Q: What does r2SCAN molecular dynamics give for the Si PKA in SiC (space group P6_3mc) (4H polytype, on one of the polytype's inequivalent sites, bonded to 4 C, 192-atom cell at 0 K, kicked about 3° off [11-20], 37° from pointing at a bonded neighbour, on a line that passes 0.2 Å from the Si atom 3.1 Å ahead, one trajectory after a recoil of 56.3 eV)?
A: The recoil atom kinetic energy after 415.22 fs is 0.04 eV and the recoil atom kinetic energy after 618.98 fs is 0.37 eV.